Calculations on the (110) facet of orthorhombic WMoSi$_4$ in Cmme (3.9-Å-thick slab) with PBE yield a DOS near E$_F$ (about ±0.2 eV) of 0.630 states/eV per atom.

With LDA, we obtain for a film, in (0001) orientation, of Au$_2$Ag (~14 Å slab cut parallel to {111} of the cubic parent structure, with Pd occupying the outermost Au sites) a DOS near E$_F$ (about ±0.2 eV) of 0.456 states/eV per atom.

With PBEsol, we obtain for the (110) facet of orthorhombic PtCuO$_2$ in Pmna (8.2-Å-thick slab) a DOS near E$_F$ (about ±0.2 eV) of 0.637 states/eV per atom.

Calculations on the (100) surface of TiSi in Cmmm (10.9 Å film) with PBE (remark: doubtful: the k-mesh, or the interpolation on it, may be too coarse) yield a DOS near E$_F$ (about ±0.2 eV) of 0.674 states/eV per atom.